First-principles data

Calculations on a neutral As-on-Ga antisite (site 1 of 4) in Ga3NAs2 (space group Pmm2) (24-atom cell) with HSE yield a calculated maximum bandgap in the neighbourhood of the Fermi energy of 0.273 eV and a calculated HOMO-LUMO gap of 0.273 eV.
With PBEsol+D3, we obtain for As3 Ba2 Cu3 Sr1 (space group R32) (remark: doubtful: it includes the strain energy of another functional's geometry) a formation energy per atom of -0.72 eV atom⁻¹.
Calculations on D024 TiPt3 (space group P63/mmc) with r²SCAN yield an average DOS within approximately ±0.4 eV of the Fermi level of 0.504 states/eV per atom.
With GGA-PBEsol, we obtain for a neutral vacant oxygen site in Ca1 Cu6 O8 (space group Fm-3m) (30-atom cell) an average DOS within approximately ±0.4 eV of the Fermi level of 0.500 states/eV per atom.